β-Si₃N₄(0001) (NH₂: 6.0 nm⁻², NH: 6.0 nm⁻²), band of the scissor of NH2 bonded to Si (7 modes per cell) at the reacting site before the step N-H* + HfI4 → N-HfI3* + HI, cell area 1.5 nm² / r2SCAN+rVV10 (remark: such values missed their lab check in r2SCAN+rVV10) / harmonic vibrational frequency (intensity-weighted average): 1536 cm^-1 / harmonic wavenumber with deuterium substituted for hydrogen: 1155 cm^-1
ClF₃ on the bare platinum (111) surface, intact molecule, surface coverage 0.94 nm^-2 / r2SCAN+rVV10 (remark: at best metastable, as a reacted form is lower in r2SCAN+rVV10) / shortest bond from adsorbate Cl to surface Pt: 2.97 Å / largest Δr(Cl–F) upon adsorption: 0.025 Å
amorphous In-Zn mixed oxide with a molar In-to-Zn ratio of 1:2, H atom (neighbours Zn at 1.66 Å (which has 3 O), Zn at 1.82 Å (3 O), Zn at 2.21 Å (3 O); nearest O at 2.81 and 2.91 Å) at an O vacancy holding one H (charge +1; as H on metal; the missing O was bonded to 4 Zn; nearest metals Zn at 1.8 Å, Zn at 1.8 Å, Zn at 2.0 Å, Zn at 2.4 Å and Zn at 3.1 Å) / r²SCAN (remark: such values missed their lab check, which had only other elements; a learned potential made the glass) / ²H QCC (C_Q): 0.053 MHz / EFG tensor asymmetry: 0.40
amorphous 4:1:1 indium-gallium-zinc oxide, In atom (bonded to 6 O; 2.68 Å from the defect) at interstitial H (charge -1; as a hydroxyl; nearest metals In at 2.6 Å, In at 2.6 Å, In at 2.7 Å, Ga at 3.1 Å and In at 3.1 Å) / HSE06 on r2SCAN geometries (remark: such values missed their lab check, which had only other elements; a learned potential made the glass; metals trap two of the electrons, and in HSE06 such forms are almost never as stable as charge +1; includes a lasting rearrangement of the glass) / ¹¹⁵In nuclear quadrupole coupling constant (C_Q): 185 MHz
monoclinic hafnium oxide in P2₁/c, lanthanum-fluorine pair (La_Hf–F_O), charge +1, spin 1/2, on the O site with 3 Hf at a mean 2.08 Å, about C1 symmetry, nucleus: Hf with 7 O at 2.02 to 2.28 Å, 3.92 Å from the atom with the most spin / PBEsol on HSE06 geometries / spin-up minus spin-down electron count in the atom's Voronoi cell: 0.006 electrons
extra Ni atom in densified amorphous SiO₂, q = +1, average of the lowest-energy sites of the cells / r²SCAN (remark: this method missed its lab check; the glass is a bond-switching model) / shortest interatomic distance from Ni: 2.02 Å
hexagonal palladium silicide (Pd₂Si) in P-62m, vacancy-mediated cadmium diffusion, Pd-substitutional, in a pair with V_Pd, rich limits at Δμ_i = 0 or zero vacancy formation energy, whichever is reached first, without other compounds / r²SCAN (remark: this method missed its lab check; diffusion in real samples may be far faster) / Pd-rich activation energy for diffusion via equilibrium vacancies: 2.72 eV / Si-rich activation energy for diffusion via equilibrium vacancies: 1.68 eV
bond scission of adsorbed CH₃CHC that gives CH₂CHC* and H* on rhodium (100) / harmonic transition-state theory on optB88-vdW//rev-vdW-DF2 (remark: the same calculation in rev-vdW-DF2 missed its lab check on barriers) / log10 of the forward rate constant in s⁻¹ at 200 °C: 7.3 / log10 of the forward rate constant in s⁻¹ at 300 °C: 8.2 / log10 of the forward rate constant in s⁻¹ at 400 °C: 8.8 / lg(k_rev/s⁻¹) at 300 °C, site-normalised, unit coverages: 7.3
amorphous In-Ga-Zn oxide (In:Ga:Zn = 2:1:3), O atom (bonded to 2 In and 1 Zn; 2.46 Å from the defect) at an O vacancy with two H 3.6 and 3.9 Å away (charge +2; as one H on metal and a hydroxyl; the missing O was bonded to 1 In and 3 Zn; the metals nearest to the vacant site are Zn at 1.7 Å, Zn at 2.2 Å, Zn at 2.2 Å, In at 2.5 Å and Zn at 3.0 Å) / HSE06 on r2SCAN geometries (remark: such values missed their lab check; a learned potential made the glass) / C_Q (e²qQ/h) of ¹⁷O: 5.67 MHz
the reaction SiH2Cl2* → SiH2Cl* + Cl* on Ni/Si-terminated NiSi(111) precovered with 1.7 CH2CHCH2 per nm², 1.16 nm² cell / harmonic transition-state theory on optB88-vdW//rev-vdW-DF2 (remark: the same calculation in rev-vdW-DF2 missed its lab check on clean surfaces' barriers; the saddle is mainly another motion than the bond's breaking) / log10 of the forward rate constant in s⁻¹ at 200 °C: 9.8 / log10 of the forward rate constant in s⁻¹ at 300 °C: 10.1 / log10 of the forward rate constant in s⁻¹ at 400 °C: 10.3 / lg(k_rev/s⁻¹) at 300 °C, site-normalised, unit coverages: -1.6
Si₄O₅N₂/Si(001) stack, Si atom (bonded to 1 H at 1.53 Å, 1 O at 1.64 Å and 2 Si at 2.35 to 2.38 Å; 2.2 Å from the defect's centre; 1.0 Å into the Si from the interface) at a regular Si-Si bond with added F (charge 0; spin moment 1 μB; 0.9 Å into the Si from the interface) in a stack / r2SCAN ΔSCF on HSE06 geometries (remark: atoms' shifts narrowly missed their lab check; one small model of the interface; the mean of any spin-split line; a bond of the stack has broken; the frozen core made Si's shifts 12% too large in test molecules) / Si 2p binding energy shift with respect to the average in the interior of defect-free silicon: 1.08 eV
rutile tin dioxide in P4₂/mnm, technetium dopant on a tin site (Tc_Sn), M_tot = 1 μ_B at q = +2, M_tot = 2 μ_B at q = +1 / DD-r2SCAN + one-dimensional multiphonon theory with HSE06 coupling (remark: such values missed their lab check badly, and real capture can be far faster) / hole capture cross-section σ_p at 300 K via direct multiphonon emission, defect charge q = +1 before capture: 7.2e-19 cm²